Crystal	Space group	Case	Functional	Ionization energy [eV]
AgGaO2	Pna21	(100) surface, 8.2 Å film	DFT-PBEsol	5.65
ordered Mg0.5Cd0.5I2	P2/m	sheet, 1-layer	HSE06+D3	6.98